PBEsol gives YNbO4 (Cmmm) (at 1.5 GPa) a hole effective mass (harmonic mean over directions) of 2.258 m₀.
PBEsol gives trigonal NbSiC2 (P3m1) a D(E) averaged from about 0.4 eV below to about 0.4 eV above E_F of 0.365 states/eV per atom.
PBE gives orthorhombic nickel cobalt silicide (NiCo3Si8) (Cmmm) a mean atomic volume of 12.9 Å³ per atom.
PBE gives Ga4NP2As (R3m) a mean atomic volume of 19.2 Å³ per atom.
PBE predicts that orthorhombic erbium manganese boride (Er4Mn13B4) (Cmmm) has a length of lattice vector a of 12.40 Å, a cell parameter along the b axis of 12.89 Å and a cell parameter along the c axis of 3.901 Å.
SevenNet-0 (machine-learned potential) gives Mg2ZnO3 (P-3m1) (+1% uniaxial strain along [0001]) a strain energy of 0.723 meV atom⁻¹ and a stress along the uniaxial loading direction (positive for tension) of 2.376 GPa.
WC gives Pb4Sn3Ge (P-43m) a D(E) averaged from about 0.2 eV below to about 0.2 eV above E_F of 0.197 states/eV per atom.
PBE gives trigonal lithium calcium gallium arsenide (LiCaGaAs2) (P3m1) (biaxial ε_∥ = -2.4%, (0001) plane) (remark: without LO-TO splitting) a highest phonon wavenumber at q = 0 (without LO–TO splitting) of 392 1/cm.